Calculated properties

HgGeAsBr (P3m1, no. 156) by r²SCAN+rVV10 → splitting of the top two valence bands 0.23 eV
LiYAuAl (F-43m, no. 216) by r2SCAN meta-GGA → splitting of the top two valence bands 0.65 eV
C13H15BrF4N2 (Cc) by r²SCAN+rVV10 → splitting of the top two valence bands 0.00 eV
BaAl2Si2O8 (P-3m1, no. 164) by r2SCAN meta-GGA → splitting of the top two valence bands 0.07 eV
C12H11FO4S (P-1) by r²SCAN+rVV10 → splitting of the top two valence bands 0.17 eV
NH3SO3 (Pbca) by r²SCAN+rVV10 → splitting of the top two valence bands 0.00 eV
Pb3Y2Sn3S12 (Pmc2_1, no. 26) by r2SCAN meta-GGA → splitting of the top two valence bands 0.00 eV
Rb2SmYTe4 (P2/m) by r²SCAN+rVV10 → splitting of the top two valence bands 0.00 eV
RbNa2H3 (Immm, no. 71) by r2SCAN meta-GGA → splitting of the top two valence bands 0.72 eV
BaY2S4 (Pnma, no. 62) by r²SCAN+rVV10 → splitting of the top two valence bands 0.00 eV
K2LiGaAs2 (Cmce) by r2SCAN meta-GGA → splitting of the top two valence bands 0.07 eV
Tl3BiI4Br2 (C2) by r²SCAN+rVV10 → splitting of the top two valence bands 0.48 eV
C12H13N5O2S (P-1, no. 2) by r²SCAN+rVV10 → splitting of the top two valence bands 0.00 eV
Sr2ZrSnO6 (Fm-3m) by r2SCAN meta-GGA → splitting of the top two valence bands 0.00 eV
Cs3Rb2KAs2 (P3m1, no. 156) by r²SCAN+rVV10 → splitting of the top two valence bands 0.08 eV
CaCeAs2 (R-3m, no. 166) by r²SCAN+rVV10 → splitting of the top two valence bands 0.00 eV